With DFT (r2SCAN), we obtain for V2FeB2 in P4/mbm, no. 127 a principal component of the electric field gradient at the vanadium site of 0.87 ×10²¹ V/m², an asymmetry parameter of the electric field gradient at V of 0.62, an absolute value of the nuclear quadrupole coupling constant of vanadium of 1.09 MHz, a highest zero-field quadrupole resonance frequency of the V nuclei of 0.225 MHz, a principal component of the electric field gradient at the iron site of 0.68 ×10²¹ V/m² and an asymmetry parameter of the electric field gradient at Fe of 0.00. With r2SCAN+rVV10, we obtain for La4SbAsS2 in P2/m, no. 10 a ρλ figure of merit along the worst transport axis of 27.3 ×10⁻¹⁶ Ω m².